Calculated properties

Compound & Space group & Case & Theory & Result \\
\hline
CuInSn$_2$O$_6$ & No. 25 & - & HSE03 & magnetic moment 0.01 μB per atom \\
ordered AgLiTa$_{1.5}$Nb$_{0.5}$O$_6$ & No. 146 & -1.6% biaxial strain in the (0001) plane & PET-OMat-S (machine-learned potential) & atomic volume 11.7 Å^3/atom \\